Computed values

| Compound | Symmetry | System | Method | Remark | Result | experiment |
|---|---|---|---|---|---|---|
| TiVSTe3 | P3m1, no. 156 | - | r2SCAN+rVV10 | - | calculated band gap 0.00 eV | - |
| Cu3Ag2Sn | Amm2 | +3.6% uniaxial strain along [100] | r2SCAN | - | lattice constant a 4.112 Å; lattice constant b 4.015 Å; lattice constant c 11.15 Å; density 9.473 g/cm³; mean distance to the nearest neighbour 2.635 Å; shortest distance from Cu to its first shell of neighbours 2.582 Å | - |
| InAsS4 | I-4, no. 82 | - | HISS+SOC | - | lowest optical phonon at the zone centre (negative if imaginary) 76.79 cm⁻¹ | - |
| Ag3InAl2Se6 | I-4, no. 82 | at 6 GPa | r2SCAN | - | lattice constant a 5.917 Å; lattice constant c 32.27 Å; density 5.680 g/cm³; mean distance to the nearest neighbour 2.415 Å; shortest distance from In to its first shell of neighbours 2.540 Å; longest distance from In to its first shell of neighbours 2.543 Å | - |
| SrMgYTaO6 | F-43m, no. 216 | - | HSE06 | doubtful: two programs disagree under PBEsol | electron effective mass 1.06 m_e | - |
| ScGaBr6 | Fm-3m, no. 225 | - | PBEsol | - | electron effective mass 0.20 m_e | - |
| D019 Ti3In | P63/mmc | +1% uniaxial strain along [1-100] | r2SCAN | - | lattice constant a 5.940 Å; lattice constant c 4.766 Å; density 5.936 g/cm³; mean distance to the nearest neighbour 2.916 Å; shortest distance from In to its first shell of neighbours 2.934 Å; longest distance from In to its first shell of neighbours 2.975 Å | unstrained Ti3In (D0_19 (Ni3Sn type), P63/mmc): a = 5.89 Å (298 K, X-ray diffraction) |
| TaCr2C | Cmmm, no. 65 | - | PET-OMat-S (machine-learned potential) | - | lowest optical phonon at the zone centre (negative if imaginary) 122.6 cm⁻¹ | - |